Cd2PbAs2 [P-3m1, No. 164] by HSE06 → calculated minimum vertical gap between the valence and conduction bands 0.36 eV, bandgap calculated with spin–orbit coupling (SOC) 0.06 eV, calculated SOC-corrected minimum direct gap 0.06 eV
Ba8RhPdAu2 [P2/m, No. 10] by r2SCAN → ρ_calc 5.13 g cm⁻³
Ba2LaUO6 [I4/m, No. 87] by HSE06 → calculated band gap 3.93 eV
La4Bi2PSe [P2/m, No. 10] by r²SCAN+rVV10 → number of electrons in occupied 5d states per La atom 2.0, number of electrons in occupied 4f states per La atom 0.2, La 4f-band center vs. EF (occupied states) -1.89 eV, number of electrons in occupied 6s states per Bi atom 1.6, Bi 6s-band center vs. EF (occupied states) -10.60 eV, number of electrons in occupied 6p states per Bi atom 3.6